According to HSE06, Cs2BaPb2Te4 in C2/m has a mean distance d$_{avg}$ of the 5 nearest atoms from the Pb site of 3.250 Å.